DFT results

* Sr3GeO5 in I4cm: r²SCAN highest electromechanical coupling k² in the thickness-shear mode 4.0 %, max. e31,f (clamped film) 0.67 C/m2, maximum harvesting FOM (e31,f)²/(ε_0ε_r) 2.3 GPa
* CdZnTeSe in #160: r²SCAN+rVV10 and r²SCAN (remark: signs depend on the cell's orientation) e15 -0.02 C/m2, e22 0.05 C/m2, e31 0.02 C/m2, e33 0.06 C/m2